crystal & system & functional & remark & nuclear quadrupole coupling constant C_Q of ²H [MHz] & EFG asymmetry parameter η \\
\hline
low-density a-InGaZnO4 model with ρ = 5.24 g·cm⁻³ & H atom (of a hydroxyl; nearest O at 0.973 and 2.39 Å; its O has In at 2.11 Å (which has 5 O), Zn at 2.17 Å (4 O), Zn at 2.19 Å (4 O)) at interstitial H (charge +1; as a hydroxyl; nearest metals In at 2.6 Å, Zn at 2.7 Å, Zn at 2.7 Å, Zn at 2.7 Å and Ga at 3.3 Å) & DFT-r2SCAN & such values missed their lab check, which had only other elements; a learned potential made the glass & 0.279 & 0.03 \\
amorphous In-Ga-Zn oxide (In:Ga:Zn = 2:1:1) & H atom (neighbours In at 1.87 Å (which has 4 O), In at 2.10 Å (4 O); nearest O at 2.67 and 2.73 Å) at an O vacancy holding one H (charge +1; as H on metal; the missing O was bonded to 2 In and 1 Ga; nearest metals In at 2.1 Å, In at 2.4 Å, Zn at 2.6 Å, Ga at 2.7 Å and Zn at 3.1 Å) & DFT-r2SCAN & such values missed their lab check, which had only other elements; a learned potential made the glass & 0.038 & 0.44 \\